First-principles data

[HSE] O vacancy near the interface of monoclinic ZrO2(001) on amorphous SiO2, 2.6 Å into the monoclinic ZrO2 from interface 2, at a site bonded to 4 Zr (remark: one site in one model; shallow levels aren't counted): favored charge state at EF = EV of monoclinic ZrO2 = 2 e, stable charge state at EF = E_CBM of monoclinic ZrO2 = 0.00 e
[harmonic transition-state theory on r2SCAN+rVV10//rev-vdW-DF2] reaction IrCp(CO)2* → Ir(CO)2* + (Cp)* on Ir(211) precovered with 1.6 (Cp) per nm², 1.82 nm² cell (remark: the same calculation in rev-vdW-DF2 missed its lab check on clean surfaces' barriers; no saddle, and the path may rise further; may be too fast, as any rise to the separated fragments isn't counted): log10 k_fwd (s⁻¹) at 200 °C = 11.6, log10 k_fwd (s⁻¹) at 300 °C = 11.9, log10 k_fwd (s⁻¹) at 400 °C = 12.0, log₁₀ of the reaction probability per gas-surface collision at 300 °C, without blocking by the layer = 0.0
[r2SCAN+rVV10//rev-vdW-DF2] dissociation of adsorbed CH3OH into adsorbed CH3O and H on PF3-precovered Rh(111) (3.0 PF3 per nm²), 1.01 nm² cell (remark: the same calculation in rev-vdW-DF2 missed its lab check on clean surfaces' barriers; any barrier to entering the layer is left out; the slab's lower magnetic state isn't used): TS energy vs. gas-phase reactant = 0.00 eV
[r2SCAN+rVV10] Si(100)-(2×1), with one NH2 and one H on each dimer, and every NH2 on the same side of the row, band of the Si-N stretch of NH2 bonded to Si (4 modes per cell) at the reacting site before the step N-H* + HfCl4 → N-HfCl3* + HCl, 1.2 nm² cell: average length of the bonds undergoing the stretching vibration = 1.743 Å, Cartesian force constant of the bonded pair projected onto the bond axis = 19.9 eV/Å²
[LDA + Landauer transport] MnP-type NiSi (101) twin boundary with Mn in place of Si, 1.98 solute atoms per nm² (remark: the same calculation in r2SCAN missed its lab check on pure metals' clean boundaries; a lower structure may exist; what a magnetic solute adds depends strongly on the functional; may not be converged): AR_↑ = 4.63 fΩ m², specific resistance, ↓ spin channel only = 4.57 fΩ m²
[transition-state theory on RPBE//r2SCAN+rVV10] hydroxylated bixbyite In2O3(111) surface with a bridging OH density of 3.4 nm⁻², reaction O-SnMe3* + H2O → O-SnMe2(OH)* + CH4 (co-reactant's ligand exchange; following O-H* + SnMe4 → O-SnMe3* + CH4; the grafted Sn is bonded to one O of the surface), 1.78 nm² cell (remark: r2SCAN+rVV10 missed its lab check on barriers; a higher saddle may lie on the way; the barrier may be largely the molecule's release from another site): base-10 logarithm of the rate constant (s⁻¹) at 400 °C, with the adsorbed state as the initial state = -3.0
[r2SCAN molecular dynamics] initially bare cubic TaN(100), then modified (added F: 1.3 per nm²), recoil ejection of F from the surface, kick along the outward normal to the F atom, which has 1 F-Ta bond to the surface and is outermost, 0.77 nm² cell at 0 K (remark: not checked against measurements): estimated kinetic energy remaining in the outward motion of F once free of the surface, given a recoil of 8.97 eV = 2.83 eV
[B3LYP-D4/C-PCM] intermediate in the aqueous cleavage of the Si-O bond of Si(OH)3-OPO(OH)2 (a cluster model of phosphosilicate glass) by HO2⁻ (keeping its O-O bond), 3 further explicit waters, etchant at 1 mol/L, associative path; at this point: adduct: distance between the central Si and the leaving O = 1.815 Å